Simulation summary

Zr on Sc's site next to a vacancy of O in cubic Sc2O3 (space group Ia-3) was studied in r2SCAN (remark: at or just beyond a band edge in HSE06), where its (2-/3-) triple acceptor level above the valence band equals 5.08 eV.